Task: estimate the DFT-r2SCAN result for Hg4Sn2S5Te (space group P3m1, no. 156).
Answer: mean atomic volume 23 Å3/atom

Q: What does PW91 give for GaAlSbBi (space group P3m1, no. 156)?
A: The mean atomic volume is 32 Å3/atom.

Q: What does PW91 give for SrBi3 (space group Pm-3m, no. 221)?
A: The mean atomic volume is 33 Å3/atom.

Task: estimate the SevenNet-l3i5 (machine-learned potential) result for Zr3CN2 (space group C2/m) (C2/m order with 44% unlike pairs).
Answer: mean atomic volume 13 Å3/atom